Calculated properties

Task: estimate the GGA-PBEsol result for a 2D form of SnO (uniaxial ε = +1% along the shortest lattice translation).
Answer: electron affinity 2.52 eV

Q: What does HSE give for a 2D form of CdBr$_{2}$ (biaxial in-plane strain ε = +1.5%)?
A: The electron affinity is 3.98 eV.